Calculated properties

SCAN0 gives InGaAlAs₃ [P3m1] (-3% axial strain in the [0001] direction) a calculated lowest direct bandgap of 1.788 eV.